Calculated properties

formula & space group & case & method & remark & result \\
\hline
YNbO$_4$ & P2/c & (010)-plane biaxial strain: +0.75% & PBE & - & strain energy E$_s$ 1.250 meV atom⁻¹; average in-plane normal stress (+ tensile, − compressive) 2.222 GPa \\
ordered Sc$_{0.5}$In$_{0.5}$N & P4/mmm & -0.5% axial strain in the [110] direction & LAK & - & strain energy E$_s$ 0.330 meV atom⁻¹; uniaxial stress (tension positive) -1.481 GPa \\
HfSnS$_4$ & Cmmm & (001)-plane biaxial strain: -2.4% & MACE-MPA-0 (machine-learned potential) & - & strain energy E$_s$ 8.208 meV atom⁻¹; average in-plane normal stress (+ tensile, − compressive) -2.384 GPa \\
ZrO$_2$ & Pca2$_1$ & (001)-plane biaxial strain: -0.5% & PBEsol & - & strain energy E$_s$ 0.919 meV atom⁻¹; average in-plane normal stress (+ tensile, − compressive) -2.280 GPa \\
ordered Ge$_{0.25}$Si$_{0.75}$ & R3m & (0001) plane strained biaxially by +2.4%, remaining dimensions unchanged & MACE-MPA-0 (machine-learned potential) & - & strain energy E$_s$ 14.29 meV atom⁻¹; average in-plane normal stress (+ tensile, − compressive) 4.275 GPa \\
Ga6AlSb7 & Imm2 & +0.5% biaxial strain in the (001) plane & r2SCAN & - & strain energy E$_s$ 0.362 meV atom⁻¹; average in-plane normal stress (+ tensile, − compressive) 0.449 GPa \\
NiAu$_2$O$_4$ & I4$_1$/a & (001)-plane biaxial strain: -0.5% & MACE-MPA-0 (machine-learned potential) & doubtful: it relaxed to a cell whose proportions differ from the given one's by over 8% & strain energy E$_s$ 0.484 meV atom⁻¹; average in-plane normal stress (+ tensile, − compressive) -1.293 GPa \\
Fe$_2$PtPdNi$_8$ & P2/m & (001) plane strained biaxially by +3%, remaining dimensions unchanged & PET-OMat-S (machine-learned potential) & - & strain energy E$_s$ 26.29 meV atom⁻¹; average in-plane normal stress (+ tensile, − compressive) 11.24 GPa \\
K4Li2AsP & Amm2 & +1.5% biaxial strain in the (001) plane & PET-OMAD-S+D3(BJ) (machine-learned potential) & - & strain energy E$_s$ 1.668 meV atom⁻¹; average in-plane normal stress (+ tensile, − compressive) 0.626 GPa \\
ZrGeTe$_4$ & Cmc2$_1$ & under uniaxial strain of -3.6% in the [001] direction, other dimensions fixed & PBE+D3(BJ) & - & strain energy E$_s$ 10.76 meV atom⁻¹; uniaxial stress (tension positive) -3.470 GPa \\
Fe4GeSi3 & R3 & +2% biaxial strain in the (0001) plane & PBE & - & strain energy E$_s$ 11.49 meV atom⁻¹; average in-plane normal stress (+ tensile, − compressive) 7.873 GPa \\
ordered Sn$_{0.5}$Si$_{0.5}$O$_2$ & P2 & -3% axial strain in the [010] direction & rigid-ion Morse (force field) & - & strain energy E$_s$ 1.128 meV atom⁻¹; uniaxial stress (tension positive) -0.712 GPa \\